Simulation summary

Al2TmGe2 (P4/nmm) by r²SCAN => cell volume per atom 19.9 Å^3/atom
Tl7Sc9O24 (R-3) by r²SCAN => density 6.98 g/cc, E_coh 5.41 eV/atom